When I loss from SiH$_{2}$I$_{2}$* to give SiH$_{2}$I* and I* on the Si-terminated (10$\bar{1}$2) facet of TaSi$_{2}$ already carrying 11.8 Si adatoms per nm² (1.53 nm² cell) is calculated with RPBE//rev-vdW-DF2 (remark: the reactant is unbound in this method, so this means little), the intrinsic activation energy of the surface step, from the adsorbed reactant is 0.66 eV. When a wurtzite Al$_{0.67}$Sc$_{0.33}$N(0001) capacitor with short-circuited Mo(110) electrodes (8 cation planes thick, ordered alloy with zigzag chains of the rarer cation, bcc Mo strained to fit the film, abrupt single-domain model, polarized from bottom to top, with one N moved from the film's outermost layer into the electrode at the bottom interface, one per 83 Å², neutral cell) is calculated with r²SCAN+rVV10 (remark: not checked against measurements), the electrons transferred from defect to bottom-electrode atoms (Bader) is -0.21, the ΔN$_{e}$ (Bader, defect to top electrode's own atoms) is -0.02, the QTAIM charge of the moved N is -1.34 e and the distance of the displaced N past the first metallic plane of the electrode is 1.06 Å. When the reaction Ru(CH2CHCH2)2(cod)* → Ru(cyclo[CCH2CH2CHCHCH2CH2CH])(CH2CHCH2)2* + H* on Ru(0001) precovered with 7.5 NH per nm² (1.59 nm² cell, cod: 1,5-cyclooctadiene) is calculated with r²SCAN+rVV10//rev-vdW-DF2 (remark: the same calculation in rev-vdW-DF2 missed its lab check on clean surfaces' barriers; the layer has a lower arrangement that the search missed), the intrinsic activation energy of the surface step, from the adsorbed reactant is 1.21 eV and the saddle-point energy with respect to the gaseous reactant is 0.13 eV. When the gas-phase dissociative electron attachment e⁻ + PCl2(NiPr2) → PCl(NiPr2)⁻ + Cl is calculated with r²SCAN-D4//ωB97X-D3(BJ) (remark: not checked against measurements), the reaction threshold energy from thermochemistry at 0 K is 2.27 eV.